Calculated properties

* Ti(NMe2)4 adsorbed on amorphous InGaZnO4 with 6.9 OH per nm², coverage 0.86 per nm², intact: r2SCAN+rVV10 (remark: not checked against measurements; one small patch, and a learned potential made the glass; the surface is metastable, as it has a lower form) adsorption energy (negative if bound) -2.31 eV